First-principles data

Q: What does HISS give for oxygen vacancy (V_O) close to the interface between amorphous HfO2 and amorphous InGa3Zn2O8 (1.0 Å into the amorphous HfO2 from interface 1, total charge 0, reaction: the O vacancy + H2 → 2 H on its cations) (remark: one path at one site in one model; the H2 is bound to the site; an end point may not be fully relaxed; more than one step, with one saddle converged; the reactants have a lower arrangement; not checked against measurements)?
A: The activation energy of the forward reaction is 0.15 eV.